Simulation summary

compound & space group & system & method & remark & maximum stable charge state [e] & lowest stable charge state [e] \\
\hline
cubic AlIn$_{3}$As$_{4}$ & P$\bar{4}$3m & Ge$_{Al}$, alloy with an ordered atomic arrangement & DD-RSH-CAM & this method missed its lab check & 1 & 0.00 \\
4H-carborundum & - & Cu$_{i}$ & HSE06 hybrid DFT & a lower state may be missing; this method missed its lab check & 1 & 0.00 \\